Computed values

Q: What does PBEsol+U give for a substitutional lead impurity at the silver site (Pb_Ag) in Ag2 Cu1 Fr1 Se2 (space group C2/m, no. 12) (1-in-8 replacement)?
A: The total magnetic moment per cell is 0.999 μ_B and the maximum local spin moment is 0.218 μ_B.

Task: estimate the DFT (PBEsol) result for Na2TlFeO4 (space group P2/m).
Answer: maximum local spin moment 3.758 μ_B

Q: What does r2SCAN+D3(BJ)-ATM give for neutral interstitial lithium (Li_i) in Ge11 Si1 (space group P31m, no. 157) (supercell size: 72 atoms, chemical potential limit: Ge-rich)?
A: The formation enthalpy is 0.14 eV.

Q: What does SOGGA give for Sc2CoGa (space group Fm-3m) (remark: not the ground state)?
A: The density of states within about 0.2 eV of the Fermi energy is 0.630 states/eV per atom, the average electron speed at the Fermi level is 4.198 10⁵ m/s and the DOS spin polarization near E_F is -2.10 %.

Q: What does vdW-DF3-opt2 give for the (110) surface of Pt4AuCu (space group P4/mmm) (5.9 Å film) (remark: doubtful: it includes the strain energy of another functional's geometry)?
A: The E_surf is 2.05 J m-2.

Task: estimate the HSE06 hybrid DFT result for a neutral silicon vacancy (V_Si) in O3 Si1 Zn1 (space group Pnma, no. 62) (supercell size: 40 atoms) (remark: doubtful: the cells may differ in a second way, such as a distortion that only some of them made, so their differences needn't come from the stated change).
Answer: calculated maximum gap around the Fermi energy 5.237 eV and calculated ε(lowest unoccupied) − ε(highest occupied) 0.157 eV

Task: estimate the TASK result for Mn substituting for Ti in K2TiSnO6 (space group P4mm) (1 in 4).
Answer: maximum local spin moment 1.283 μ_B

Task: estimate the DFT (PBEsol) result for the (110) surface of CsVCl6 (space group F-43m) (17.7 Å film).
Answer: E_surf 0.04 J m-2

Q: What does r2SCAN meta-GGA give for the (100) surface of Cs2SnCl2At2 (space group I4/mmm) (8.3 Å film)?
A: The E_surf is 0.16 J m-2.

Task: estimate the r2SCAN meta-GGA result for FeAl5Cd (space group Ama2).
Answer: R(589 nm) 61.64 %, real refractive index (589 nm) 4.773, k (589 nm) 4.055, real refractive index (193 nm) 0.543 and k (193 nm) 2.475

Task: estimate the r2SCAN meta-GGA result for a substitutional ruthenium impurity at the germanium site (Ru_Ge) in half-Heusler TiPtGe (space group F-43m, no. 216) (1-in-8 replacement).
Answer: substitutional energy 3.85 eV

Task: estimate the r2SCAN meta-GGA result for neutral sulfur on the silver site (S_Ag) in Ag1 Ga2 Na1 S4 (space group I-4, no. 82) (32-atom cell, μ_i = μ_i(pure element)).
Answer: formation enthalpy 2.02 eV

Q: What does WC give for the (11-20) surface of Al1 H1 P1 Rb1 (space group P63mc, no. 186) (d_slab = 9.9 Å)?
A: The calculated electronic band gap is 1.57 eV.

Task: estimate the WC result for the (100) surface of Ge2 Nb2 Ta1 (space group P4/mbm, no. 127) (d_slab = 3.4 Å).
Answer: work function 4.18 eV

Q: What does HSE06 hybrid DFT give for Cu4Ge2SeSTe4 (space group Cm) (remark: doubtful: it includes the strain energy of another functional's geometry)?
A: The ΔE_mix vs. Imm2 Cu2GeSeTe2 and Imm2 Cu2GeSTe2 is 1.937 meV/atom.

Q: What does DFT-LDA give for Au2 In2 Sn1 (space group P-3m1, no. 164) (remark: doubtful: it includes the strain energy of another functional's geometry)?
A: The E_f is -0.14 eV atom⁻¹.

Task: estimate the HSEsol result for La1 Pd1 (space group P21/m, no. 11).
Answer: density of states within about 0.4 eV of the Fermi energy 0.606 states/eV per atom

Task: estimate the DFT (PBEsol) result for Y3Ge2Si2 (space group C2/m).
Answer: E_f -0.84 eV atom⁻¹

Task: estimate the HSE06+D3(BJ) result for Li substituting for Se (site 2 of 2) in gamma-GaSe (space group R3m) (1 in 14) (remark: doubtful).
Answer: total magnetic moment per cell 0.500 μ_B and maximum local spin moment 0.048 μ_B

Task: estimate the HISS result for Co7 Ge6 Ti4 (space group Im-3m, no. 229).
Answer: density of states within about 0.4 eV of the Fermi energy 0.630 states/eV per atom

Task: estimate the r2SCAN+rVV10 result for a substitutional selenium impurity at the oxygen site (Se_O) in F4 Ir1 O2 Rb2 (space group C2/m, no. 12) (1-in-8 replacement).
Answer: total magnetic moment per cell 4 μ_B and maximum local spin moment 0.552 μ_B

Task: estimate the DFT (PBEsol) result for Hf5 Zn1 (space group Cmmm, no. 65).
Answer: B_0 109 GPa

Q: What does r2SCAN meta-GGA give for Ge2 Ni2 Pd1 Rh1 (space group P4mm, no. 99)?
A: The density of states within about 0.4 eV of the Fermi energy is 0.424 states/eV per atom.

Task: estimate the HSE06 hybrid DFT result for As1 Mg2 Ni3 (space group P63/mmc, no. 194).
Answer: calculated electronic band gap 0.00 eV